Simulation summary

Cs2MgCdCl6 in P-3m1 was studied in HSE06 hybrid DFT, where its calculated band gap equals 5.66 eV.
Within r2SCAN meta-GGA, LaCuZnAsP in P3m1 (remark: without LO-TO splitting) is found to have a highest zone-center phonon frequency of 305 cm⁻¹.
Na3TmHg2Pb2 in Pn-3m was studied in r2SCAN meta-GGA, where its density equals 8.72 g/cm³, its energy above competing phases equals 7 meV/atom and its states at Fermi level equals 0.36 per eV per atom.
Pb2InSe2Br in P3m1 was studied in r2SCAN with spin-orbit coupling, where its Rashba coefficient of the valence edge in r2SCAN equals 1.53 eV Å and its valley splitting of the valence edge in r2SCAN equals 0.000 meV.